1. Br3 Cl3 Ge2 Sr1 [Cm]: rVV10 (remark: doubtful: the cell and its end members may not have kept one structure) energy of mixing from SrGe2Br6 and SrGe2Cl6 in the C2/m structure -0.009 meV/atom
2. Al2BPAs2 [P3m1]: DFT (PBEsol) bulk modulus 86 GPa
3. Al1 In2 Zr1 [I-4m2]: HSE06 hybrid DFT elastic constant C13 43.65 GPa, elastic constant C33 171.1 GPa, elastic constant C44 62.97 GPa, Poisson's ratio (Hill average) 0.220, longitudinal speed of sound in a polycrystal 5.063 km/s, transverse speed of sound in a polycrystal 3.034 km/s
4. Mo3 Rh5 [Amm2]: HSE12 (remark: doubtful: the average over energy may be far from the value at the Fermi level itself, and can even change the other way) density of states within about 0.2 eV of the Fermi level 0.386 states/eV per atom
5. Al2 As1 In2 N3 [C2]: HSE06 hybrid DFT computed band gap 0.91 eV
6. PdSe5 [P2/m]: HSE06 hybrid DFT volume 22.1 Å³/atom
7. CaAg2Sn [P4/mmm]: HSE06 hybrid DFT formation energy -0.22 eV/atom
8. Cd1 In4 S1 Sb4 [R3m]: HSE06 hybrid DFT computed band gap 0.29 eV